Calculated properties

Compound & System & Theory & Remark & Activation barrier (from an intermediate) [eV] & Transition-state energy (relative to the separated reactants) [eV] & Reverse barrier (from the adsorbed products) [eV] & Overall barrier (largest rise from any state to a later one, desorption included) [eV] \\
\hline
amorphous SiO$_{2}$ surface bearing 4.1 OH groups per nm² & reaction O-H* + SiH3(NEt2) → O-SiH3* + HNEt2 (first ligand exchange), 1.45 nm² cell & ωB97M-V//r2SCAN+rVV10 with a CCSD(T) cluster correction & r2SCAN+rVV10 missed its lab check on barriers; one patch of a glass that a learned potential made & 0.19 & -0.90 & 0.42 & 0.61 \\